Simulation summary

When a sheet of HfSSe (-1.6% uniaxial strain along a shortest lattice vector) is calculated with SevenNet-0 (machine-learned potential), the strain-induced change in total energy is 1.752 meV per atom and the uniaxial stress (tension positive) is -0.891 N/m.